Simulation summary

formula & symmetry & theory & shear modulus G [GPa] & tensile modulus [GPa] & measured \\
\hline
GdGaO3 & Pnma & r²SCAN & 91 & 235 & - \\
LiSCN & Pnma & r²SCAN & 13 & 32 & - \\
Sc3Ni2Si3 & Cmcm, no. 63 & r²SCAN & 82 & 203 & - \\
MnCo8 & I4/mmm, no. 139 & r²SCAN & 81 & 214 & - \\
antipovite (Cu5O2(PO4)2) & - & r2SCAN+U+rVV10 & 48 & 123 & - \\
SnV6O12 & P-1, no. 2 & r2SCAN+U & 50 & 130 & - \\
CuC2N2H10Cl4 & P21/c, no. 14 & r2SCAN+rVV10 & 11 & 29 & - \\
Sc2BiAs & P63/mmc, no. 194 & r²SCAN & 47 & 116 & - \\
K2HgGeSe4 & I-42m & r²SCAN & 12 & 32 & - \\
CoAlSi & P21/m, no. 11 & r²SCAN & 88 & 222 & - \\
TiZn2Sn & P4/mmm & r²SCAN & 64 & 161 & - \\
In3AsTe3 & Cm, no. 8 & r2SCAN+rVV10 & 18 & 45 & - \\
Cs2LiScCl6 & R-3m, no. 166 & r²SCAN & 12 & 31 & - \\
KAl3Si3O10(OH)2 & Cc, no. 9 & r²SCAN & 36 & 89 & KAl3Si3O10(OH)2 (muscovite, C2/c): shear modulus = 30.9 GPa, Young's modulus = 80.4 GPa (natural mineral) \\
Fe5B6 & Cmmm, no. 65 & r²SCAN & 163 & 397 & - \\
Mn5B6 & Cmmm, no. 65 & r²SCAN & 190 & 451 & - \\